Simulation summary

Hg$_2$ZnTe$_3$(11-20) surface (P3m1, no. 156), 6.7 Å film | HSE12s | electron affinity (EA) 3.78 eV
Al$_4$N$_2$PAs(11-20) surface (P3m1, no. 156), 7.0 Å film | HSE06 | electron affinity (EA) 3.28 eV
SrSbO$_2$Cl(010) surface (P2$_1$/m, no. 11), 8.3 Å film | LDA | electron affinity (EA) 2.63 eV
H$_2$V$_2$O$_5$(100) surface (C2/m, no. 12), 6.0 Å film | r2SCAN | electron affinity (EA) 4.94 eV
ZrS$_2$Br$_2$ (C2/m, no. 12), sheet, 3 layers | HISS | electron affinity (EA) 4.28 eV
BaAgBiS₃(1 0 0) (#11), slab thickness = 8.2 Å | r2SCAN+D3(BJ)-ATM | electron affinity (EA) 4.65 eV
AgInSe2 (Pna21), (010) surface, 8.5 Å film | optB86b-vdW | electron affinity (EA) 4.67 eV
Mg$_2$Zn$_3$S$_3$Te$_2$(11-20) surface (R3m, no. 160), 8.2 Å film | r2SCAN | electron affinity (EA) 3.13 eV
HfZrTi$_2$Se$_8$ (C2/m, no. 12), sheet, 2 layers | HSE06+D3(BJ) (remark: doubtful: this k-mesh is coarse for a metal) | electron affinity (EA) 5.24 eV
GaAl$_2$B$_2$N$_5$(010) surface (Imm2, no. 44), 21.4 Å film | PBEsol | electron affinity (EA) 2.16 eV
SnGe (P63/mmc), (0001) surface, 7.1 Å film, hydrogen-capped | TM | electron affinity (EA) 4.38 eV
SbGaS$_2$Te(010) surface (Cc, no. 9), 9.3 Å film | N12 | electron affinity (EA) 4.41 eV